Relaxed structures from a DFT study of the aqueous cleavage of the Si-H bond of SiH(NH2)2-H (a cluster model of hydrogen-rich nitride or polysilazane) by F⁻; 3 further explicit waters

They can include metastable forms and fragments. Learned potentials proposed many of the starting structures.

The reactants' complex (1 F, 12 H, 2 N, 3 O and 1 Si atoms, charge -1, singlet), relaxed in B3LYP-D4 in a continuum of water:
19
pbc="F F F"
N -0.892 -1.018 -1.715
Si 0.56 -0.182 -2.15
N 1.291 0.385 -0.69
H 0.117 0.87 -3.104
F -1.054 -0.019 2.545
O 0.811 -1.527 1.457
O 0.492 2.058 2.489
O -2.35 0.488 0.311
H -1.857 -0.005 -0.383
H -0.798 -1.886 -1.185
H 1.61 -1.008 -2.803
H 1.055 -0.952 0.696
H -1.867 0.287 1.156
H 0.816 1.125 -0.169
H 1.37 1.704 2.287
H 2.291 0.585 -0.718
H -0.101 1.253 2.522
H 0.093 -1.007 1.907
H -1.587 -1.151 -2.452

The products' complex (1 F, 12 H, 2 N, 3 O and 1 Si atoms, charge -1, singlet), relaxed in B3LYP-D4 in a continuum of water:
19
pbc="F F F"
N -0.912 0.838 -0.922
Si 1.188 0.142 -0.913
N 0.497 -1.387 -1.451
H -0.839 3.605 1.451
F 2.806 -0.421 -1.17
O 1.273 0.5 0.647
O -0.591 -2.618 0.874
O -0.545 -0.191 2.274
H -0.921 1.796 -0.566
H -1.361 0.857 -1.842
H 1.339 1.236 -1.915
H 1.148 -2.013 -1.925
H 0.203 0.117 1.617
H -0.123 -0.238 3.143
H -0.171 -2.246 0.053
H -0.379 -1.37 -1.969
H -0.632 -1.835 1.469
H -0.466 2.941 1.446
H -1.514 0.29 -0.302

An intermediate (1 F, 12 H, 2 N, 3 O and 1 Si atoms, charge -1, singlet), relaxed in B3LYP-D4 in a continuum of water:
19
pbc="F F F"
N 1.977 -0.307 -0.833
Si 0.46 -0.742 0.376
N -1.02 -1.477 1.65
H 1.428 -1.145 1.436
F 1.18 0.366 -3.341
O -0.199 0.721 0.329
O -2.239 1.55 1.692
O -0.538 1.858 -2.081
H 2.632 -1.092 -0.913
H 2.519 0.485 -0.474
H 0.058 -1.838 -0.553
H -0.873 -2.463 1.884
H -0.433 1.462 -1.17
H -1.053 -0.961 2.534
H -1.436 1.222 1.159
H -1.952 -1.403 1.233
H -2.286 2.5 1.513
H 0.101 1.32 -2.629
H 1.674 -0.056 -1.811

An intermediate (1 F, 12 H, 2 N, 3 O and 1 Si atoms, charge -1, singlet), relaxed in B3LYP-D4 in a continuum of water:
19
pbc="F F F"
N -2.819 0.492 -1.394
Si -1.331 -0.024 0.241
N -0.488 -0.876 -1.036
H -2.561 -0.588 0.852
F 2.098 0.749 1.341
O 1.878 0.78 -1.282
O -0.28 -0.395 1.536
O 3.991 -0.751 2.218
H -3.531 1.117 -1.006
H -3.314 -0.318 -1.777
H -1.206 1.458 0.225
H 0.06 -1.68 -0.729
H 3.246 -0.161 1.897
H 3.9 -0.763 3.182
H 0.616 0.03 1.483
H -0.955 -1.099 -1.913
H 1.059 0.233 -1.351
H 2.032 0.811 -0.301
H -2.395 0.986 -2.184

An intermediate (1 F, 12 H, 2 N, 3 O and 1 Si atoms, charge -1, singlet), relaxed in B3LYP-D4 in a continuum of water:
19
pbc="F F F"
N -1.482 -0.934 -0.824
Si 0.173 -1.539 -0.687
N 1.358 -0.81 0.419
H -0.255 -2.588 0.371
F 0.65 -0.238 -1.89
O 0.593 2.368 -1.161
O 0.549 1.554 1.562
O -2.158 0.933 1.192
H -1.736 -0.439 -1.678
H 2.185 -0.404 -0.02
H 0.676 -2.54 -1.688
H 1.656 -1.421 1.179
H 0.845 0.654 1.209
H 0.607 2.278 -0.186
H 0.607 1.434 -1.47
H 1.143 1.762 2.299
H -1.283 1.259 1.486
H -1.918 0.28 0.478
H -2.211 -1.607 -0.589

An intermediate (1 F, 12 H, 2 N, 3 O and 1 Si atoms, charge -1, singlet), relaxed in B3LYP-D4 in a continuum of water:
19
pbc="F F F"
N -2.512 0.443 -0.648
Si -0.727 0.016 0.459
N 0.88 -0.212 1.35
H -0.26 -0.584 -0.858
F -0.155 1.627 -0.162
O -1.454 -1.521 0.993
O 2.822 -0.975 -0.284
O 2.206 1.488 -1.493
H -3.347 0.332 -0.068
H -2.626 -0.163 -1.465
H -1.46 0.758 1.564
H 1.225 0.671 1.733
H 1.335 1.589 -1.047
H 0.766 -0.837 2.152
H -1.228 -2.241 0.388
H 2.048 -0.731 0.372
H 2.466 -1.684 -0.84
H 2.521 0.617 -1.16
H -2.5 1.408 -0.986

An intermediate (1 F, 12 H, 2 N, 3 O and 1 Si atoms, charge -1, singlet), relaxed in B3LYP-D4 in a continuum of water:
19
pbc="F F F"
N -0.751 0.659 -1.177
Si 1.289 0.679 -0.874
N 1.249 -1.053 -1.072
H -1.102 1.758 1.748
F 2.995 0.692 -0.711
O 1.071 1.345 0.629
O 0.374 -2.112 1.468
O -1.914 -0.517 1.539
H -0.986 0.346 -2.124
H -1.273 0.066 -0.521
H 1.327 1.604 -2.035
H 2.131 -1.508 -1.3
H -1.601 0.453 1.675
H -2.613 -0.654 2.195
H 0.747 -1.769 0.619
H 0.492 -1.498 -1.587
H -0.453 -1.588 1.576
H 0.154 1.495 1.029
H -1.138 1.602 -1.078

A reactant or product on its own (6 H, 2 N and 1 Si atoms, singlet), relaxed in B3LYP-D4 in a continuum of water:
9
pbc="F F F"
N -1.039 0.898 0.66
Si 0.173 -0.319 0.486
N 0.903 -0.648 -1.043
H -0.781 1.881 0.574
H -1.966 0.746 0.262
H -0.469 -1.587 0.908
H 1.283 0.085 1.382
H 1.544 0.032 -1.451
H 0.352 -1.09 -1.779
